Crystal & Symmetry & Case & Method & Remark & Result \\
\hline
Co1 N4 Sc2 V1 & P2_1/c & - & PET-MAD, harmonic, on a structure that the potential relaxed and DFT didn't & - & lowest Γ-point optical phonon frequency from a machine-learned potential (negative if imaginary) 131 1/cm; ML-potential frequency of the top Gamma-point phonon excluding the LO shift 735 1/cm; lowest phonon frequency at cell-doubling wavevectors from a machine-learning potential (negative if imaginary) 72 1/cm; wavenumber of the largest imaginary mode from a machine-learned force field (written as negative, 0 if absent) 0 1/cm; phonon ω_max (MLIP) 738 1/cm; mean phonon frequency ⟨ω⟩ (MLIP) 386 1/cm \\
Cl2 Co2 O5 Sr3 & Imm2 & - & r²SCAN+U+rVV10 & - & mass density 4.89 g/cc \\
Ag1 Mo1 Si2 & P2_1/m & - & r²SCAN & - & mass density 7.26 g/cc; energy above the lowest-energy combination of other phases 247 meV per atom; cohesion energy 4.57 eV atom⁻¹; DOS at the Fermi level 0.43 per eV per atom \\
Mn13 O24 P2 & I4_122 & - & HSE06 & - & calculated direct band gap 1.73 eV; mass density 4.68 g/cc \\
Cs2ErInBr2Cl4 & P4/mnc & - & r²SCAN+rVV10 & - & enthalpy of formation -2.1 eV atom⁻¹ \\
Co1 In1 La1 O5 & P2_1/c & - & r²SCAN+U & - & magnetic moment per atom 0.0 μB per atom \\
Ac2 Mn1 Ni1 O6 & R-3 & - & r²SCAN+U & - & saturation magnetization 0.48 T; energy advantage of parallel spin alignment over the best alternative arrangement 42 meV per magnetic atom \\
Mg1 N4 Ta2 & Fd-3m & - & B3LYP & - & calculated energy band gap 1.6 eV \\
D03 Fe3Ga & Fm-3m & (331) surface & r²SCAN & - & electron work function 4.3 eV \\
Al1 Fe9 Lu6 Mo2 & P-3m1 & - & r²SCAN & - & calculated energy band gap 0.0 eV \\
Al9 Co2 & P2_1/c & - & r²SCAN & - & shear modulus of elasticity 83 GPa; Young's modulus 200 GPa \\
Hf1 La1 O6 Sb1 & C2 & - & r²SCAN+rVV10 & - & magnetic moment per atom 0.0 μB per atom \\
Ba2Ge2Bi & Pmc21 & - & r²SCAN & without spin-orbit coupling & calculated energy band gap 0.2 eV \\
Bi3 Ni1 & Pnma & - & r²SCAN+rVV10 & - & volume 26 Å³/atom \\
Ir2 O7 Sn1 & C2/c & - & HSE06+D3 & - & volume 11 Å³/atom \\
Fe2ZnAl & I4/mmm & - & r²SCAN & - & mass density 6.66 g/cc; cohesion energy 3.73 eV atom⁻¹; DOS at the Fermi level 0.495 per eV per atom \\